Relaxed structures from a DFT study of these cases:
- an O vacancy with added F near the interface of Si4O5N2 on Si(001)
- an O vacancy near the interface of Si4O5N2 on Si(001)

They can include metastable forms and reference structures, such as a clean host or a free molecule. Learned potentials proposed many of the starting structures, and made any amorphous part.

A periodic cell (FH6N22O53Si154, charge -1), relaxed in r2SCAN:
236
Lattice="11.5491 0 0 0 11.5491 0 -0.5436 -0.5228 28.8671" pbc="T T T"
O 10.904 7.263 0.161
O 0.39 11.341 0.313
O 3.3 11.314 0.327
Si 10.296 11.378 0.544
Si 9.295 3.823 0.558
O 5.153 6.012 0.592
Si 4.943 11.242 0.625
Si 2.217 3.562 0.699
Si 4.576 7.523 0.653
Si 5.196 3.272 0.825
Si 9.461 7.429 1.001
Si 2.277 7.577 1.015
Si 1.844 11.344 1.127
Si 9.563 1.772 1.809
O 5.56 8.06 1.836
Si 5.476 5.223 2.037
Si 1.807 5.526 2.043
Si 9.556 9.548 1.985
Si 5.489 1.444 2.131
Si 1.849 1.814 2.247
Si 9.382 5.495 2.22
Si 5.538 9.652 2.283
Si 1.82 9.411 2.378
Si 7.588 1.705 3.257
Si 11.355 1.844 3.407
Si 11.404 5.545 3.426
Si 7.396 5.587 3.412
Si 7.616 9.635 3.395
Si 3.663 5.554 3.514
Si 11.347 9.432 3.523
Si 3.708 1.706 3.636
Si 3.693 9.553 3.735
Si 7.499 3.631 4.725
Si 7.5 7.591 4.702
Si 7.586 -0.079 4.815
Si 11.359 7.478 4.816
Si 11.365 11.433 4.779
Si 3.704 3.671 4.911
Si 11.376 3.686 4.85
Si 3.706 7.504 4.876
Si 3.648 11.43 5.053
Si 9.409 7.517 6.133
Si 1.744 3.663 6.22
Si 5.65 3.654 6.205
Si 9.415 3.685 6.154
Si 1.74 7.516 6.183
Si 5.646 7.542 6.183
Si 1.67 11.42 6.247
Si 5.664 11.412 6.219
Si 9.481 11.43 6.188
Si 5.653 5.605 7.536
Si 9.419 5.612 7.531
Si 1.711 9.46 7.528
Si 5.625 9.469 7.547
Si 9.448 9.466 7.502
Si 1.724 1.768 7.6
Si 5.63 1.756 7.586
Si 9.457 1.781 7.563
Si 1.742 5.603 7.559
Si 3.68 1.743 8.905
Si 7.54 1.75 8.935
Si 11.368 1.769 8.949
Si 3.696 5.6 8.882
Si 7.534 5.615 8.935
Si 11.356 5.616 8.911
Si 3.653 9.482 8.859
Si 7.544 9.48 8.902
Si 11.36 9.473 8.896
Si 3.682 3.663 10.249
Si 3.658 7.556 10.205
Si -0.173 -0.17 10.302
Si 3.661 -0.173 10.264
Si 7.528 -0.167 10.309
Si -0.173 3.686 10.283
Si 7.524 3.673 10.267
Si -0.171 7.57 10.256
Si 7.535 7.568 10.261
Si 5.563 -0.167 11.64
Si 9.44 3.636 11.606
Si 1.77 3.65 11.629
Si 5.596 3.67 11.615
Si 1.765 7.545 11.616
Si 5.567 7.629 11.559
Si 9.464 7.594 11.61
Si 1.77 -0.172 11.669
Si 9.458 -0.162 11.672
Si 9.492 5.605 12.832
Si 5.555 5.684 12.825
Si 1.762 5.589 12.946
Si 5.568 1.75 13.008
Si 9.443 1.758 13.045
Si 1.819 9.444 13.03
Si 5.58 9.486 13.04
Si 9.447 9.477 13.049
Si 1.73 1.75 13.056
Si 7.528 5.741 14.039
Si -0.202 5.45 14.247
Si 3.711 5.687 14.278
Si -0.123 9.443 14.336
Si -0.197 1.689 14.446
Si 7.483 1.691 14.375
Si 3.67 1.809 14.418
Si 7.494 9.59 14.415
Si 3.711 9.481 14.502
Si 7.369 3.827 15.304
Si -0.105 7.407 15.487
Si 7.534 7.551 15.541
Si 3.644 3.821 15.706
Si 11.233 -0.272 15.789
Si 3.7 -0.083 15.826
Si -0.243 3.619 15.829
Si 3.755 7.491 15.842
Si 7.621 -0.127 15.953
Si 9.507 7.176 16.742
Si 9.119 3.925 16.77
Si 5.649 4.444 16.795
Si 5.803 6.806 16.922
Si 1.701 6.917 16.894
Si 1.649 0.194 16.967
H 1.652 1.695 16.969
Si 1.742 4.41 17.008
Si 5.609 -0.03 17.263
Si 9.547 0.115 17.432
N 9.322 5.521 17.382
O 8.398 2.917 17.893
O 1.396 7.872 18.21
O 5.37 10.13 18.179
O 6.044 3.955 18.349
N 5.731 1.348 18.414
N 9.766 7.739 18.391
O 2.103 3.774 18.493
O 6.312 7.02 18.477
O 9.52 10.396 18.537
Si 6.966 2.634 18.623
Si 9.715 6.104 18.918
Si 1.826 0.02 19.3
O 11.145 5.536 19.436
Si 9.392 9.057 19.401
Si 4.431 9.997 19.518
N 3.559 -0.043 19.553
O 3.426 8.717 19.553
Si 1.817 8.435 19.66
Si 4.587 1.348 19.758
N 1.116 1.603 19.932
Si 7.156 7.132 19.859
Si 2.032 3.137 19.974
N 7.808 8.735 20.008
N 1.195 10.05 20.03
O 7.431 2.363 20.144
N 8.504 5.991 20.103
N 3.566 2.591 20.553
O 1.35 7.182 20.677
Si 0.458 5.768 20.793
O 10.36 9.127 20.77
O 5.417 9.782 20.786
O 7.614 -0.259 20.873
O 1.374 4.377 20.907
H 6.159 6.898 20.907
O 10.775 0.11 21.117
Si -0.093 1.561 21.123
Si 7.017 9.799 21.071
O 10.219 2.601 21.195
Si -0.051 10.211 21.203
N 5.386 1.152 21.325
Si 7.063 1.222 21.251
Si 9.009 5.707 21.711
H 2.944 0.527 22.041
Si 3.905 1.629 22.045
N 10.753 5.89 22.019
O 8.537 4.256 22.266
Si 9.154 2.78 22.429
O 7.917 1.733 22.527
F 0.732 1.85 22.477
O 8.119 6.778 22.539
O 7.27 9.31 22.614
O 0.629 10.272 22.694
Si 7.211 7.852 23.312
O 5.628 7.432 23.367
O 3.962 2.047 23.629
Si 10.958 6.177 23.711
O 9.959 2.553 23.8
H 1.16 4.647 23.771
O 10.817 7.759 24.085
Si 0.982 10.889 24.175
H 7.038 4.432 24.298
N 0.848 5.451 24.304
O 3.208 8.101 24.343
O 2.464 -0.019 24.387
O 9.636 5.564 24.451
O -0.077 0.487 24.594
Si 4.689 7.517 24.684
Si 3.569 1.06 24.9
N 7.816 7.764 24.918
Si 10.45 1.652 25.035
N 7.095 4.966 25.155
N 0.862 9.505 25.177
Si 8.369 6.102 25.306
O 4.888 0.266 25.418
O 4.583 6.03 25.37
Si 10.897 8.759 25.368
O 9.761 9.901 25.469
Si 2.178 8.505 25.554
O 9.205 0.925 25.772
N 5.359 8.62 25.822
O -0.433 2.712 26.042
Si 1.332 5.541 25.96
Si 7.039 8.832 26.037
N 7.251 10.553 26.032
O 3.03 1.97 26.128
Si 5.722 5.15 26.159
O 1.786 7.071 26.207
Si 8.878 10.986 26.305
O 2.464 4.475 26.41
Si 5.908 -0.08 26.648
O 10.872 7.902 26.735
O 2.944 9.365 26.676
N 5.09 3.68 26.793
N 8.853 6.157 26.935
Si 3.398 3.294 27.019
N -0.008 5.241 27.01
Si 4.443 9.096 27.179
O 6.468 1.299 27.295
Si -0.381 3.603 27.378
O 6.281 6.032 27.414
Si 10.444 6.494 27.423
O 7.432 8.378 27.555
Si 6.068 2.753 27.924
Si 7.614 6.793 27.945
N 5.086 10.536 27.881
O 9.175 10.908 27.898
O 4.379 7.879 28.223
O 0.702 2.843 28.286
O 9.856 3.579 28.283
O 7.417 3.443 28.485
H 1.207 7.286 28.527
N 3.189 2.985 28.734

A periodic cell (FH6N22O53Si154, net moment 1 μB), relaxed in r2SCAN:
236
Lattice="11.5491 0 0 0 11.5491 0 -0.5436 -0.5228 28.8671" pbc="T T T"
O 10.903 7.27 0.169
O 0.387 11.344 0.317
O 3.299 11.318 0.331
Si 10.295 11.383 0.545
Si 9.292 3.828 0.563
O 5.152 6.014 0.594
Si 4.942 11.245 0.628
Si 2.217 3.564 0.704
Si 4.574 7.525 0.656
Si 5.197 3.274 0.828
Si 9.459 7.432 1.006
Si 2.275 7.579 1.016
Si 1.843 11.346 1.129
Si 9.561 1.776 1.812
O 5.557 8.061 1.841
Si 5.475 5.226 2.038
Si 1.805 5.528 2.045
Si 9.554 9.553 1.986
Si 5.488 1.447 2.134
Si 9.379 5.498 2.225
Si 1.847 1.816 2.25
Si 5.537 9.654 2.284
Si 1.819 9.413 2.379
Si 7.586 1.708 3.26
Si 11.353 1.847 3.409
Si 11.403 5.547 3.426
Si 7.393 5.59 3.414
Si 7.614 9.638 3.395
Si 3.662 5.556 3.515
Si 11.345 9.435 3.522
Si 3.707 1.708 3.637
Si 3.692 9.556 3.736
Si 7.497 3.635 4.727
Si 7.499 7.595 4.701
Si 7.585 -0.076 4.816
Si 11.358 7.481 4.814
Si 11.364 11.435 4.777
Si 3.703 3.674 4.911
Si 11.376 3.689 4.851
Si 3.705 7.507 4.874
Si 3.648 11.432 5.053
Si 9.408 7.52 6.13
Si 1.744 3.667 6.219
Si 5.648 3.658 6.206
Si 9.414 3.688 6.153
Si 1.739 7.519 6.179
Si 5.645 7.545 6.181
Si 1.669 11.422 6.244
Si 5.663 11.414 6.218
Si 9.48 11.431 6.186
Si 5.651 5.611 7.537
Si 9.418 5.616 7.528
Si 1.711 9.461 7.522
Si 5.623 9.47 7.544
Si 9.448 9.467 7.5
Si 1.723 1.77 7.596
Si 5.628 1.757 7.583
Si 9.457 1.783 7.56
Si 1.741 5.608 7.556
Si 3.678 1.745 8.9
Si 7.54 1.752 8.93
Si 11.368 1.771 8.944
Si 3.692 5.608 8.882
Si 7.533 5.618 8.932
Si 11.356 5.618 8.906
Si 3.651 9.483 8.854
Si 7.544 9.48 8.897
Si 11.361 9.473 8.89
Si 3.681 3.667 10.24
Si 3.654 7.564 10.21
Si -0.17 -0.17 10.293
Si 3.658 -0.173 10.257
Si 7.527 -0.167 10.301
Si -0.172 3.688 10.277
Si 7.523 3.675 10.261
Si -0.169 7.571 10.251
Si 7.534 7.57 10.258
Si 5.561 -0.165 11.63
Si 9.441 3.641 11.598
Si 1.771 3.656 11.62
Si 5.593 3.676 11.604
Si 1.759 7.544 11.623
Si 5.568 7.625 11.558
Si 9.467 7.589 11.602
Si 1.768 -0.174 11.666
Si 9.46 -0.163 11.658
Si 9.497 5.605 12.829
Si 5.553 5.681 12.826
Si 1.77 5.585 12.948
Si 1.742 1.754 13.041
Si 5.556 1.754 12.989
Si 9.446 1.756 13.027
Si 1.814 9.449 13.038
Si 5.564 9.487 13.03
Si 9.447 9.479 13.034
Si 7.531 5.735 14.029
Si -0.196 5.448 14.24
Si 7.478 1.714 14.339
Si 3.717 5.683 14.287
Si -0.139 9.413 14.34
Si -0.192 1.721 14.422
Si 3.671 1.818 14.415
Si 7.491 9.546 14.386
Si 3.706 9.47 14.509
Si 7.383 3.83 15.303
Si -0.109 7.385 15.506
Si 7.527 7.528 15.547
Si 3.657 3.819 15.719
Si -0.22 -0.253 15.751
Si 3.691 -0.081 15.812
Si -0.225 3.629 15.83
Si 7.493 -0.136 15.88
Si 3.753 7.484 15.853
Si 9.494 7.136 16.744
Si 9.131 3.89 16.771
Si 5.672 4.435 16.798
Si 5.797 6.796 16.935
Si 1.702 6.92 16.913
Si 1.683 0.216 17.005
H 1.659 1.715 16.977
Si 1.757 4.415 17.021
Si 9.473 -0.15 17.174
Si 5.56 -0.031 17.284
N 9.312 5.486 17.404
O 8.438 2.778 17.838
O 1.395 7.886 18.219
O 5.358 10.123 18.185
O 6.122 3.943 18.336
N 5.731 1.342 18.415
N 9.753 7.73 18.38
O 2.112 3.772 18.502
O 6.311 7.011 18.485
O 9.482 10.398 18.48
Si 6.997 2.596 18.609
Si 9.713 6.097 18.933
Si 1.837 0.027 19.335
O 11.15 5.545 19.442
Si 9.374 9.049 19.387
Si 4.431 9.995 19.537
N 3.57 -0.038 19.561
O 3.425 8.719 19.569
Si 1.816 8.438 19.675
Si 4.595 1.357 19.773
N 1.12 1.609 19.938
Si 7.152 7.127 19.87
Si 2.041 3.145 19.988
N 7.798 8.738 19.999
N 1.198 10.06 20.04
O 7.472 2.334 20.125
N 8.503 5.994 20.114
N 3.574 2.595 20.562
O 1.346 7.188 20.686
O 10.35 9.157 20.733
Si 0.456 5.772 20.807
O 5.421 9.788 20.798
O 7.624 -0.265 20.868
O 1.377 4.382 20.913
H 6.152 6.904 20.916
O 10.77 0.125 21.098
Si -0.086 1.571 21.137
Si 7.022 9.797 21.083
O 10.233 2.618 21.202
Si -0.058 10.227 21.206
N 5.405 1.169 21.326
Si 7.084 1.219 21.254
Si 9.008 5.711 21.727
H 2.97 0.526 22.045
N 10.752 5.894 22.027
Si 3.923 1.636 22.061
O 8.534 4.257 22.267
Si 9.165 2.789 22.44
O 7.936 1.731 22.525
F 0.746 1.843 22.484
O 8.114 6.786 22.538
O 7.282 9.311 22.618
O 0.609 10.286 22.695
Si 7.21 7.855 23.326
O 5.627 7.443 23.37
O 3.971 2.051 23.64
Si 10.957 6.181 23.724
O 9.971 2.561 23.805
H 1.141 4.634 23.792
O 10.815 7.763 24.089
Si 0.977 10.895 24.184
H 7.038 4.43 24.306
N 0.847 5.454 24.311
O 3.207 8.106 24.344
O 2.461 -0.011 24.38
O 9.629 5.567 24.448
O -0.079 0.495 24.601
Si 4.687 7.521 24.689
Si 3.567 1.061 24.91
N 7.817 7.765 24.927
Si 10.448 1.658 25.047
N 7.093 4.968 25.16
N 0.861 9.508 25.176
Si 8.367 6.102 25.317
O 4.884 0.264 25.423
O 4.582 6.033 25.37
Si 10.894 8.764 25.374
O 9.76 9.907 25.471
Si 2.178 8.509 25.556
O 9.198 0.93 25.771
N 5.358 8.622 25.827
Si 1.332 5.546 25.969
Si 7.037 8.835 26.047
N 7.249 10.555 26.035
O 3.025 1.972 26.132
O -0.437 2.719 26.052
Si 5.718 5.153 26.164
O 1.785 7.077 26.209
Si 8.875 10.991 26.308
O 2.463 4.479 26.416
Si 5.907 -0.078 26.654
O 10.87 7.907 26.739
O 2.943 9.373 26.676
N 5.088 3.682 26.797
N 8.853 6.159 26.942
Si 3.396 3.297 27.025
N -0.007 5.247 27.018
Si 4.44 9.1 27.183
O 6.467 1.302 27.296
Si -0.381 3.609 27.388
O 6.279 6.036 27.417
Si 10.444 6.5 27.431
O 7.432 8.38 27.563
Si 6.068 2.756 27.926
N 5.085 10.539 27.886
O 9.175 10.915 27.899
Si 7.611 6.794 27.952
O 4.373 7.883 28.227
O 0.702 2.845 28.292
O 9.857 3.588 28.295
O 7.416 3.446 28.487
H 1.205 7.288 28.529
N 3.189 2.986 28.74

A periodic cell (FH6N22O53Si154, charge +1), relaxed in r2SCAN:
236
Lattice="11.5491 0 0 0 11.5491 0 -0.5436 -0.5228 28.8671" pbc="T T T"
O 10.902 7.279 0.176
O 0.386 11.349 0.32
O 3.298 11.323 0.334
Si 10.293 11.388 0.546
Si 9.29 3.833 0.57
O 5.152 6.019 0.598
Si 4.941 11.25 0.63
Si 2.221 3.564 0.704
Si 4.572 7.529 0.659
Si 5.204 3.279 0.83
Si 9.457 7.436 1.011
Si 2.272 7.582 1.017
Si 1.842 11.35 1.13
Si 9.559 1.78 1.816
O 5.555 8.066 1.845
Si 5.475 5.231 2.04
Si 1.803 5.531 2.043
Si 9.551 9.558 1.986
Si 5.489 1.451 2.137
Si 9.374 5.503 2.232
Si 1.846 1.819 2.252
Si 5.534 9.659 2.285
Si 1.817 9.416 2.379
Si 7.585 1.714 3.263
Si 11.352 1.853 3.41
Si 7.389 5.599 3.42
Si 11.401 5.551 3.426
Si 7.612 9.645 3.395
Si 3.659 5.561 3.513
Si 11.342 9.44 3.521
Si 3.707 1.714 3.637
Si 3.689 9.562 3.736
Si 7.494 3.642 4.729
Si 7.496 7.604 4.702
Si 7.583 -0.071 4.816
Si 11.355 7.486 4.811
Si 11.363 11.44 4.776
Si 3.701 3.681 4.91
Si 11.374 3.696 4.853
Si 3.703 7.512 4.871
Si 3.645 11.439 5.051
Si 9.406 7.526 6.128
Si 1.744 3.674 6.22
Si 5.643 3.666 6.208
Si 9.412 3.694 6.153
Si 1.737 7.525 6.174
Si 5.641 7.552 6.179
Si 1.666 11.428 6.242
Si 5.66 11.419 6.216
Si 9.479 11.436 6.184
Si 5.645 5.621 7.537
Si 9.415 5.623 7.526
Si 1.709 9.466 7.517
Si 5.619 9.475 7.542
Si 9.447 9.472 7.496
Si 1.722 1.775 7.593
Si 5.624 1.762 7.582
Si 9.454 1.787 7.557
Si 1.741 5.618 7.554
Si 3.674 1.749 8.898
Si 7.536 1.758 8.925
Si 11.366 1.776 8.939
Si 3.689 5.622 8.888
Si 7.529 5.624 8.929
Si 11.355 5.624 8.901
Si 3.647 9.488 8.851
Si 7.541 9.484 8.892
Si 11.361 9.476 8.884
Si 3.677 3.674 10.233
Si -0.167 7.576 10.246
Si 3.648 7.581 10.221
Si -0.168 -0.168 10.284
Si 3.651 -0.171 10.254
Si 7.521 -0.163 10.292
Si -0.171 3.694 10.27
Si 7.518 3.68 10.255
Si 7.529 7.576 10.255
Si 5.557 -0.161 11.624
Si 9.458 -0.159 11.64
Si 1.771 3.664 11.613
Si 5.588 3.686 11.595
Si 9.439 3.652 11.584
Si 1.747 7.549 11.636
Si 5.571 7.63 11.565
Si 9.468 7.585 11.59
Si 1.764 -0.17 11.665
Si 9.5 5.609 12.827
Si 5.55 5.683 12.829
Si 1.75 1.761 13.03
Si 5.538 1.761 12.973
Si 9.446 1.759 13.001
Si 1.776 5.585 12.951
Si 5.549 9.499 13.034
Si 9.444 9.483 13.013
Si 1.81 9.461 13.054
Si 7.533 5.734 14.02
Si -0.192 5.447 14.234
Si 7.475 1.74 14.296
Si 3.72 5.681 14.295
Si -0.167 9.389 14.345
Si -0.194 1.757 14.392
Si 3.668 1.827 14.418
Si 7.501 9.514 14.373
Si 3.701 9.463 14.524
Si 7.393 3.833 15.298
Si -0.114 7.366 15.524
Si 7.521 7.508 15.559
Si -0.173 -0.214 15.726
Si 3.665 3.819 15.731
Si 3.674 -0.079 15.808
Si 7.399 -0.111 15.829
Si -0.211 3.636 15.832
Si 3.751 7.477 15.867
Si 9.485 7.089 16.748
Si 9.143 3.853 16.767
Si 5.691 4.422 16.799
Si 1.702 6.923 16.932
Si 1.693 0.222 17.041
H 1.647 1.719 16.979
Si 1.769 4.418 17.036
Si 5.791 6.784 16.95
Si 9.412 11.111 16.962
Si 5.517 -0.039 17.304
N 9.307 5.445 17.424
O 8.467 2.656 17.78
O 1.389 7.899 18.228
O 5.352 10.108 18.187
O 6.191 3.922 18.318
N 5.731 1.331 18.414
N 9.746 7.709 18.376
O 9.444 10.365 18.388
O 2.12 3.766 18.51
O 6.309 6.993 18.496
Si 7.026 2.552 18.591
Si 9.713 6.075 18.948
Si 1.846 0.031 19.37
Si 9.358 9.021 19.381
O 11.157 5.54 19.45
N 3.58 -0.038 19.563
O 3.424 8.716 19.579
Si 4.432 9.988 19.551
Si 1.815 8.438 19.691
Si 4.604 1.359 19.785
N 1.131 1.612 19.949
Si 7.147 7.111 19.884
Si 2.054 3.149 20.001
N 7.789 8.73 19.99
O 7.51 2.304 20.102
N 8.504 5.987 20.126
N 1.202 10.064 20.055
N 3.588 2.596 20.568
O 1.342 7.189 20.693
O 10.341 9.186 20.698
Si 0.458 5.769 20.822
O 5.425 9.787 20.805
O 7.636 -0.278 20.853
O 1.386 4.383 20.92
H 6.146 6.897 20.929
O 10.764 0.138 21.072
Si -0.081 1.58 21.147
Si 7.025 9.791 21.09
Si 7.107 1.209 21.249
O 10.248 2.634 21.208
Si -0.064 10.243 21.21
N 5.427 1.176 21.324
Si 9.009 5.71 21.745
H 2.998 0.522 22.045
N 10.753 5.894 22.035
Si 3.945 1.638 22.075
O 8.53 4.253 22.27
Si 9.176 2.792 22.449
O 7.958 1.721 22.516
F 0.752 1.828 22.494
O 8.112 6.793 22.535
O 7.295 9.31 22.619
O 0.585 10.303 22.699
Si 7.212 7.856 23.338
O 5.628 7.452 23.371
O 3.985 2.053 23.647
Si 10.96 6.184 23.736
O 9.981 2.565 23.81
H 1.12 4.616 23.817
O 10.817 7.766 24.092
Si 0.973 10.905 24.194
H 7.04 4.427 24.314
N 0.849 5.454 24.318
O 3.208 8.111 24.343
O 2.459 -0.002 24.373
O 9.625 5.569 24.445
O -0.078 0.504 24.616
Si 4.687 7.523 24.692
Si 3.568 1.062 24.918
N 7.82 7.766 24.934
Si 10.445 1.665 25.062
N 7.094 4.97 25.165
N 0.861 9.512 25.174
Si 8.368 6.102 25.326
O 4.881 0.262 25.427
O 4.584 6.034 25.368
Si 10.894 8.769 25.379
O 9.762 9.914 25.471
Si 2.18 8.515 25.557
O 9.19 0.935 25.771
N 5.358 8.622 25.832
Si 1.336 5.552 25.978
N 7.248 10.555 26.037
O 3.023 1.977 26.134
O -0.452 2.731 26.063
Si 7.036 8.836 26.055
Si 5.718 5.155 26.166
O 1.787 7.084 26.209
Si 8.873 10.994 26.311
O 2.467 4.484 26.422
Si 5.907 -0.078 26.658
O 10.871 7.912 26.743
O 2.944 9.382 26.674
N 5.09 3.683 26.799
N 8.856 6.16 26.949
Si 3.398 3.3 27.029
N -0.003 5.254 27.027
Si 4.439 9.103 27.186
O 6.466 1.303 27.297
Si -0.377 3.618 27.401
O 6.279 6.039 27.419
Si 10.446 6.506 27.439
O 7.434 8.382 27.57
Si 6.073 2.759 27.925
N 5.086 10.541 27.89
O 9.174 10.921 27.901
Si 7.611 6.795 27.957
O 4.368 7.887 28.23
O 0.713 2.845 28.287
O 9.874 3.604 28.326
O 7.427 3.446 28.477
H 1.204 7.295 28.53
N 3.195 2.988 28.745

A periodic cell (FH6N22O53Si154, net moment 1 μB), relaxed in r2SCAN:
236
Lattice="11.5491 0 0 0 11.5491 0 -0.5436 -0.5228 28.8671" pbc="T T T"
O 10.906 7.31 0.169
O 0.388 11.343 0.304
O 3.298 11.315 0.321
Si 10.294 11.399 0.516
Si 9.292 3.844 0.58
O 5.143 6.018 0.588
Si 4.566 7.529 0.647
Si 4.941 11.247 0.624
Si 2.22 3.56 0.682
Si 5.211 3.281 0.827
Si 9.46 7.446 1.009
Si 2.268 7.581 1.014
Si 1.841 11.345 1.12
Si 9.555 1.779 1.805
O 5.558 8.068 1.823
Si 5.47 5.235 2.035
Si 1.794 5.524 2.031
Si 9.542 9.57 1.972
Si 5.485 1.45 2.13
Si 1.839 1.817 2.236
Si 9.364 5.514 2.234
Si 5.529 9.656 2.281
Si 1.81 9.415 2.376
Si 7.581 1.708 3.257
Si 11.346 1.845 3.402
Si 11.394 5.547 3.422
Si 7.379 5.601 3.42
Si 7.606 9.643 3.392
Si 3.648 5.553 3.507
Si 11.332 9.44 3.513
Si 3.697 1.709 3.628
Si 3.683 9.553 3.733
Si 7.487 3.636 4.722
Si 7.486 7.602 4.705
Si 7.574 -0.075 4.816
Si 11.363 3.687 4.846
Si 11.344 7.484 4.807
Si 11.352 11.435 4.774
Si 3.691 3.672 4.906
Si 3.691 7.503 4.871
Si 3.636 11.432 5.046
Si 9.396 7.517 6.131
Si 1.73 3.662 6.214
Si 5.636 3.654 6.201
Si 9.402 3.684 6.151
Si 1.723 7.517 6.174
Si 5.63 7.543 6.181
Si 1.656 11.419 6.24
Si 5.65 11.412 6.216
Si 9.469 11.428 6.187
Si 5.638 5.605 7.534
Si 9.403 5.61 7.528
Si 1.694 9.458 7.519
Si 5.606 9.467 7.544
Si 9.432 9.463 7.502
Si 1.706 1.766 7.594
Si 5.615 1.754 7.583
Si 9.441 1.778 7.562
Si 1.723 5.603 7.55
Si 3.661 1.74 8.896
Si 7.524 1.745 8.934
Si 11.352 1.763 8.946
Si 3.675 5.598 8.874
Si 7.518 5.608 8.936
Si 11.34 5.609 8.907
Si 3.632 9.478 8.851
Si 7.525 9.472 8.901
Si 11.346 9.466 8.892
Si 3.661 3.66 10.238
Si 3.631 7.552 10.197
Si -0.188 -0.179 10.296
Si 3.638 -0.177 10.253
Si 7.507 -0.176 10.306
Si -0.189 3.679 10.282
Si 7.505 3.665 10.269
Si -0.187 7.561 10.252
Si 7.513 7.559 10.264
Si 5.536 -0.176 11.631
Si 1.755 3.642 11.624
Si 9.424 3.63 11.607
Si 5.568 3.663 11.608
Si 1.744 7.524 11.618
Si 5.535 7.608 11.553
Si 9.45 7.578 11.607
Si 1.754 -0.184 11.665
Si 9.442 -0.178 11.665
Si 9.474 5.595 12.838
Si 5.517 5.669 12.83
Si 1.724 1.739 13.049
Si 5.528 1.74 12.995
Si 9.428 1.741 13.035
Si 1.748 5.57 12.953
Si 1.804 9.43 13.024
Si 5.53 9.469 13.019
Si 9.432 9.464 13.046
Si 7.498 5.737 14.023
Si -0.215 5.437 14.249
Si 7.453 1.712 14.339
Si 3.686 5.659 14.305
Si -0.135 9.396 14.336
Si -0.208 1.706 14.433
Si 3.646 1.802 14.436
Si 7.451 9.524 14.374
Si 3.68 9.447 14.516
Si 7.345 3.833 15.288
Si -0.127 7.372 15.52
Si 7.505 7.517 15.559
Si -0.208 -0.277 15.755
Si 3.655 -0.106 15.83
Si -0.249 3.615 15.834
Si 3.621 3.799 15.751
Si 7.438 -0.155 15.86
Si 3.727 7.461 15.869
Si 9.099 3.874 16.746
Si 5.646 4.417 16.808
Si 9.474 7.133 16.757
Si 5.777 6.776 16.945
Si 1.677 6.894 16.938
Si 9.405 10.675 16.906
H 1.622 1.68 17.024
Si 1.662 0.183 17.067
Si 1.718 4.377 17.071
Si 5.53 -0.069 17.294
N 9.297 5.459 17.406
O 8.364 2.729 17.747
O 1.377 7.871 18.24
O 5.352 10.086 18.201
O 6.095 3.911 18.344
N 5.707 1.309 18.417
N 9.759 7.687 18.406
O 6.299 6.979 18.497
O 9.461 10.363 18.525
Si 6.974 2.558 18.583
O 2.016 3.704 18.554
F 10.417 1.534 18.771
Si 9.714 6.049 18.936
Si 1.871 -0.018 19.409
Si 9.372 8.991 19.423
O 11.149 5.489 19.458
N 3.591 -0.078 19.61
O 3.419 8.684 19.586
Si 4.437 9.95 19.56
Si 1.809 8.403 19.701
Si 4.601 1.332 19.79
Si 7.144 7.074 19.881
N 7.793 8.682 20.021
N 1.156 1.528 20.081
O 7.498 2.284 20.085
Si 2.015 3.089 20.057
N 8.502 5.948 20.12
N 1.204 10.023 20.085
Si 11.002 1.467 20.242
N 3.581 2.572 20.575
O 1.353 7.141 20.698
O 7.613 -0.309 20.85
Si 0.457 5.731 20.823
O 10.358 9.09 20.76
O 5.421 9.736 20.822
O 10.631 0.06 20.908
H 6.149 6.839 20.927
O 1.379 4.348 20.971
O 10.28 2.61 21.117
Si 7.023 9.755 21.091
Si 7.114 1.187 21.237
Si -0.103 10.239 21.185
N 5.433 1.169 21.339
Si 9.015 5.676 21.732
N 10.755 5.874 22.035
H 2.975 0.549 22.08
Si 3.954 1.639 22.076
O 8.577 4.206 22.257
Si 9.246 2.747 22.378
O 8.027 1.677 22.477
O 8.113 6.739 22.552
O 7.305 9.287 22.627
O 0.519 10.41 22.682
Si 7.226 7.83 23.331
O 5.64 7.428 23.371
O 3.997 2.066 23.652
O 10.098 2.552 23.717
Si 10.963 6.173 23.726
H 1.237 4.713 23.759
O 10.814 7.761 24.072
Si 0.991 10.928 24.171
H 7.065 4.409 24.325
N 0.859 5.466 24.32
O 3.222 8.103 24.331
O 2.495 -0.017 24.358
O 9.646 5.556 24.465
O 0.023 0.589 24.623
Si 4.7 7.516 24.687
Si 3.586 1.063 24.913
N 7.831 7.758 24.932
Si 10.47 1.693 25.023
N 0.873 9.515 25.129
N 7.108 4.963 25.169
Si 8.382 6.097 25.326
Si 10.904 8.773 25.344
O 4.9 0.269 25.427
O 4.594 6.03 25.371
O 9.782 9.93 25.429
Si 2.191 8.524 25.535
O 9.202 0.933 25.677
N 5.369 8.62 25.824
Si 1.349 5.566 25.976
Si 7.048 8.834 26.044
N 7.261 10.555 26.026
O 3.029 1.977 26.126
O 11.023 2.779 26.06
Si 5.73 5.152 26.166
O 1.801 7.1 26.208
Si 8.888 11.008 26.265
O 2.479 4.492 26.417
O 2.955 9.4 26.646
Si 5.922 -0.08 26.657
O 10.874 7.932 26.721
N 5.099 3.679 26.795
Si 3.404 3.301 27.023
N 0.009 5.278 27.026
N 8.867 6.166 26.951
Si 4.443 9.105 27.173
O 6.481 1.299 27.299
Si -0.38 3.646 27.402
O 6.288 6.039 27.419
Si 10.455 6.53 27.432
O 7.441 8.386 27.563
Si 6.086 2.757 27.923
N 5.094 10.537 27.884
O 9.206 10.963 27.856
Si 7.619 6.8 27.955
O 0.736 2.851 28.239
O 4.351 7.885 28.211
O 9.912 3.647 28.38
O 7.452 3.442 28.451
H 1.207 7.301 28.526
N 3.203 2.985 28.737
